polar orthorhombic (Pca21) Hf0.5Zr0.5O2 with N on 3.12% of the anion sites and F on 3.12% of the anion sites, fully relaxed, one Hf16Zr16O60N2F2 SQS, lowest unconstrained polarization switching pathway found for 32 f.u. by DFT (PBEsol) (remark: not checked against measurements) -> switching barrier 57.6 meV per formula unit
La-doped InGaZnO4 (R3m, 11.1% of Ga sites substituted, 1.4×10²¹ cm⁻³), crystalline, Ga and Zn in distinct layers, ordered neutral dopants, lattice constants fixed at pristine r2SCAN values, SOC neglected by r2SCAN meta-GGA (remark: not checked against measurements) -> shift of the valence band edge on doping (aligned at the host's cores) 0.025 eV, spectral weight kept by the valence band edge 92 %, share of the valence band edge on La 0.2 %, shift of the conduction band edge on doping (aligned at the host's cores) 0.155 eV, spectral weight kept by the conduction band edge 89 %, share of the conduction band edge on La 1.0 %
wurtzite InN [P63mc], point defect Pt_In, each chemical potential set to the energy per atom of the pure element by HSE06 hybrid DFT (remark: an unsure finite-size correction; a hybrid suits this metal reservoir poorly; not checked against measurements) -> formation energy with Fermi level at valence band top (charge +1) 3.32 eV
one W atom replacing an N atom in the topmost plane of the TiN(100) surface, W displaced from the lattice site after relaxation by RPBE on rescaled rev-vdW-DF2 geometries (remark: the same calculation in rev-vdW-DF2 missed its lab check on pure metals) -> substitution energy (W taken from solid W, N returned to gaseous NH3 minus 3/2 H2) 5.20 eV, segregation energy (from the like site 4.3 Å deep, negative if this site is favored) -4.87 eV